Simulation summary

HSE06 hybrid DFT predicts that Lu2Ge2O7(1 1 0) surface (space group No. 12) (thickness t = 16.1 Å) has a conduction band minimum below the vacuum level of 2.6 eV.
HSE06 hybrid DFT gives the (110) surface of KHSeO3 (space group P-1) (10.0 Å film) a conduction band minimum below the vacuum level of 1.6 eV.
DFT-LDA gives CsAuTe2Se(0 1 0) surface (space group No. 15) (thickness t = 13.2 Å) a conduction band minimum below the vacuum level of 3.3 eV.
DFT (PBEsol) gives Pb5CdS6(10-10) surface (space group No. 164) (thickness t = 10.7 Å) a conduction band minimum below the vacuum level of 4.1 eV.
r2SCAN meta-GGA predicts that a sheet of alpha-ZrI2 (space group No. 11) (4 layers thick) has a conduction band minimum below the vacuum level of 3.8 eV.
HSE06+SOC gives a sheet of CrGe2F6 (space group No. 2) (1 layer thick) a conduction band minimum below the vacuum level of 1.5 eV.
SCAN+rVV10 predicts that K2Li3Br5(0 1 0) surface (space group No. 12) (thickness t = 8.4 Å) has a conduction band minimum below the vacuum level of 1.6 eV.
DFT-LDA gives the (11-20) surface of Na2CdSTe (space group P3m1) (6.8 Å film) a conduction band minimum below the vacuum level of 3.5 eV.
PBEsol+D3 gives the (0001) surface of α-Ga2O3 (space group R-3c) (6.7 Å film) a conduction band minimum below the vacuum level of 3.9 eV. In the lab, Ga2O3 (C2/m) shows an electron affinity of 4 eV.
r2SCAN+D3(BJ) predicts that a sheet of ZrSnSSe3 (space group No. 6) (1 layer thick) (remark: doubtful) has a conduction band minimum below the vacuum level of 5.3 eV.
HSE06 hybrid DFT predicts that a (11-20) film of Ca2AgAuAs2 (thickness t ≈ 9 Å) (remark: doubtful: this k-mesh is coarse for a metal) has a conduction band minimum below the vacuum level of 3.3 eV.
r2SCAN meta-GGA predicts that TlF(0 1 0) surface (space group No. 59) (thickness t = 8.9 Å) has a conduction band minimum below the vacuum level of 2.4 eV.
HISS+SOC predicts that a (001) film of BiAlO3 (about 10 Å thick (on the ordered crystal's own axes)) has a conduction band minimum below the vacuum level of 4.0 eV.
HISS+SOC predicts that BaAuSbSe3(0 1 0) surface (space group No. 11) (thickness t = 6.1 Å) (remark: doubtful: this k-mesh is coarse for a metal) has a conduction band minimum below the vacuum level of 3.6 eV.
HISS gives Cs2Tl3Cl5(1 0 0) surface (space group No. 12) (thickness t = 6.7 Å) a conduction band minimum below the vacuum level of 1.7 eV.
HSE06 hybrid DFT gives a (001) film of IrBiO4 (~7 Å thick, indexed on the ordered crystal's axes, outermost Bi replaced by P) a conduction band minimum below the vacuum level of 7.1 eV.
r2SCAN meta-GGA predicts that the (010) surface of Y2NiGe (space group P21/m) (4.1 Å film) has a conduction band minimum below the vacuum level of 2.9 eV.
r2SCAN meta-GGA predicts that Fr3FeF6(1 1 0) surface (space group No. 225) (thickness t = 10.1 Å) has a conduction band minimum below the vacuum level of 3.2 eV.
r2SCAN+rVV10 gives the (010) surface of Rb2NaMnO4 (space group P21/m) (5.9 Å film) a conduction band minimum below the vacuum level of 1.4 eV.
DFT (PBEsol) gives the (10-10) surface of BeZn2STe2 (space group P63mc) (6.9 Å film) a conduction band minimum below the vacuum level of 3.6 eV.
DFT (PBEsol) gives Rb2LiAs(0 1 0) surface (space group No. 63) (thickness t = 8.2 Å) a conduction band minimum below the vacuum level of 1.5 eV.
HSEsol predicts that a sheet of InSbSSe2 (space group No. 156) (2 layers thick) (remark: doubtful) has a conduction band minimum below the vacuum level of 4.4 eV.
r2SCAN meta-GGA predicts that the (11-20) surface of KO3Br (space group R3m) (11.9 Å film) has a conduction band minimum below the vacuum level of 2.4 eV.
BLYP predicts that Na3BrI2(1 1 0) surface (space group No. 139) (thickness t = 9.4 Å) has a conduction band minimum below the vacuum level of 2.0 eV.
TASK gives the (11-20) surface of wurtzite MgS (space group P63mc) (6.0 Å film) a conduction band minimum below the vacuum level of 0.8 eV.
DFT (PBEsol) predicts that a sheet of NiCuC4N4 has a conduction band minimum below the vacuum level of 5.4 eV.
HSE06 hybrid DFT gives the (11-20) surface of SrRuNiO6 (space group P312) (5.0 Å film) a conduction band minimum below the vacuum level of 5.5 eV.
DFT-LDA gives Be2ZnTe3(0 1 0) surface (space group No. 9) (thickness t = 12.2 Å) a conduction band minimum below the vacuum level of 3.3 eV.
r2SCAN meta-GGA predicts that In2Ga3PAs4(1 0 0) surface (space group No. 44) (thickness t = 8.2 Å) has a conduction band minimum below the vacuum level of 3.9 eV.
SCAN+rVV10 gives a (001) film of Pb2O3 (thickness t ≈ 9 Å) a conduction band minimum below the vacuum level of 4.4 eV.
HSE06 hybrid DFT predicts that SnGeO4(1 0 0) surface (space group No. 47) (thickness t = 7.6 Å) has a conduction band minimum below the vacuum level of 5.5 eV.
MGGAC predicts that RbAuTe(11-20) surface (space group No. 194) (thickness t = 9.4 Å) has a conduction band minimum below the vacuum level of 2.0 eV.